{"compound": "rock-salt LuSe", "method": "isotropic Eliashberg theory in PBEsol", "superconducting critical temperature T_c from the isotropic Eliashberg equations [K]": 4.7}
{"compound": "monoclinic AlTaO4", "space_group": "P2/c, no. 13", "method": "DD-r2SCANH with spin-orbit coupling", "difference between the lowest direct and fundamental band gaps (E_dir − E_g) in DD-r2SCANH [eV]": 0.25}
{"compound": "(HF)3(NF3)", "space_group": "P1", "method": "r2SCAN+D3", "calculated E_g (direct) [eV]": 7.76}
{"compound": "trigonal K3Ta3V2O14", "space_group": "P31m, no. 157", "method": "DFT-r2SCAN", "theoretical density [g cm⁻³]": 5.36, "signed distance to the hull of all other phases (positive above) [meV/atom]": 9, "E_coh per atom [eV/atom]": 6.25}
{"compound": "CuPt-ordered InGaP2", "space_group": "R3m", "method": "r2SCAN+rVV10", "calculated energy gap [eV]": 1.11, "measured": "band gap = 1.8 eV (spontaneously ordered sample, approximate value)"}
{"compound": "orthorhombic Ag2Se", "space_group": "Pbcm, no. 57", "method": "DFT-r2SCAN", "theoretical density [g cm⁻³]": 7.17, "signed distance to the hull of all other phases (positive above) [meV/atom]": -62, "E_coh per atom [eV/atom]": 2.89, "measured": "Ag2Se (P212121): cohesive energy = 2.91 eV per atom (heats of formation); Ag2Se (naumannite, P212121): density = 8.24 g/cm³ (calculated from X-ray cell)"}
{"compound": "SrHgTi2O6", "space_group": "R3", "method": "r2SCAN with independent particles and HSE06's gap, at 589 nm", "birefringence at 589 nm (if below the direct band gap)": 0.110, "refractive index at 589 nm (for photon energies below the direct gap)": 2.51}
{"compound": "cubic Na3PSe4", "method": "DFT-r2SCAN", "optical dielectric constant": 4.82}
{"compound": "monoclinic In(NH3)(NH2)F2", "space_group": "Cm, no. 8", "method": "HSE06+D3", "calculated energy gap [eV]": 4.57}
{"compound": "tetragonal Th7In9", "space_group": "I4/mmm, no. 139", "method": "DFT-PBE", "volume [Å³/atom]": 28.4}
{"compound": "marcasite-type FeP2", "method": "DFT-PBEsol", "magnetic moment per atom [μB per atom]": 0.00}
{"compound": "tetragonal RbRhAs", "space_group": "P4/nmm, no. 129", "method": "r2SCAN+rVV10", "majority-minus-minority spin polarisation of the current [%]": 0.0}
{"compound": "BaMoOsP2", "space_group": "I-4m2", "method": "BEEF-vdW", "enthalpy of formation [eV/atom]": -0.62}
{"compound": "cubic Lu2CdS4", "space_group": "Fd-3m, no. 227", "method": "DFT-r2SCAN", "direction-averaged phonon thermal conductivity of the isotopically pure crystal at 300 K from the Boltzmann transport equation with r2SCAN [W m⁻¹ K⁻¹]": 7.38, "4ph scattering rate Γ_4ph normalised by the total rate for heat-carrying modes at 300 K (BTE with r2SCAN force constants) [%]": 9}
{"compound": "monoclinic Li2CrF5", "space_group": "C2/m, no. 12", "method": "r2SCAN+U", "theoretical density [g cm⁻³]": 2.98, "signed distance to the hull of all other phases (positive above) [meV/atom]": 29}
{"compound": "tetragonal RbTlS2", "space_group": "I4/mcm, no. 140", "system": "carriers: electrons", "method": "PBEsol, with HSE06's band energies", "electron mobility along the highest-mobility axis (full matrix elements) [cm²/Vs]": 150, "μ_e ⊥ c (tetragonal, trigonal or hexagonal) [cm²/Vs]": 82, "electron mobility along the c axis [cm²/Vs]": 150, "electron weighted mobility μ_w (mobility × DOS mass^(3/2)) [cm²/Vs]": 22, "momentum relaxation time τ_m of electrons [fs]": 21, "magnitude of the Seebeck coefficient at an electron concentration of 10¹⁸ cm⁻³ in that model [uV/K]": 330}
{"compound": "orthorhombic NH4NO3", "space_group": "Cmm2, no. 35", "method": "optB86b-vdW", "enthalpy of formation [eV/atom]": -0.54, "measured": "NH4NO3 (solid, Pmmn): formation enthalpy = -366.1 kJ/mol (298 K)"}
{"compound": "tetragonal LiInGeTe4", "space_group": "I-4, no. 82", "method": "r2SCAN+rVV10", "enthalpy of formation [eV/atom]": -0.44}
{"compound": "RaTaN2", "space_group": "P4/nmm", "method": "r2SCAN+rVV10", "enthalpy of formation [eV/atom]": -1.13}
{"compound": "monoclinic ZnGaGeP3", "space_group": "Cm, no. 8", "method": "DFT-HSE06", "calculated energy gap [eV]": 1.17}
{"compound": "orthorhombic Rb2PdP2", "space_group": "Cmcm, no. 63", "method": "r2SCAN+rVV10", "theoretical density [g cm⁻³]": 4.01, "signed distance to the hull of all other phases (positive above) [meV/atom]": -93, "E_coh per atom [eV/atom]": 3.26}
{"compound": "monoclinic RbB3O5", "space_group": "C2, no. 5", "method": "DFT-r2SCAN", "optical dielectric constant": 2.49, "min. optical phonon freq. [cm-1]": 107, "maximum zone-center phonon frequency with LO-TO splitting [cm-1]": 1495, "negative-permittivity bandwidth in the 770–1250 cm⁻¹ range [cm-1]": 0}
{"compound": "orthorhombic Ac2NiPd", "space_group": "Amm2, no. 38", "method": "anisotropic Eliashberg theory in PBEsol", "critical temperature within the anisotropic Migdal–Eliashberg formalism [K]": 0.2}
{"compound": "SnBrF", "space_group": "Aem2", "method": "r2SCAN+rVV10", "theoretical density [g cm⁻³]": 5.27, "signed distance to the hull of all other phases (positive above) [meV/atom]": 14, "E_coh per atom [eV/atom]": 3.59}
{"compound": "orthorhombic ordered RbI1.5Br0.5", "space_group": "Cmcm, no. 63", "method": "r2SCAN+rVV10", "magnetic moment per atom [μB per atom]": 0.00}
{"compound": "monoclinic BaNF", "space_group": "C2/m, no. 12", "method": "DFT-r2SCAN", "calculated energy gap [eV]": 0.00}
{"compound": "tetragonal Cs2ZrSCl4", "space_group": "P4mm, no. 99", "method": "DFT-r2SCAN", "enthalpy of formation [eV/atom]": -2.20}
{"compound": "tetragonal LiPbSeBr", "space_group": "P4/nmm, no. 129", "method": "DFT-HSE06", "calculated energy gap [eV]": 1.63}
{"compound": "monoclinic CuSi2P3", "space_group": "Cc, no. 9", "method": "DFT-HSE06", "enthalpy of formation [eV/atom]": -0.27}
{"compound": "MoAl4", "space_group": "Im-3m", "method": "DFT-r2SCAN", "enthalpy of formation [eV/atom]": -0.05}
{"compound": "A15 Cr3Pt", "space_group": "Pm-3n, no. 223", "system": "spin polarization neglected", "method": "DFT-r2SCAN", "theoretical density [g cm⁻³]": 11.70, "E_coh per atom [eV/atom]": 3.83, "DOS(E_F) [per eV per atom]": 1.502}
{"compound": "monoclinic CsBrF2", "space_group": "C2/m, no. 12", "method": "r2SCAN+rVV10", "theoretical density [g cm⁻³]": 4.58, "E_coh per atom [eV/atom]": 2.95}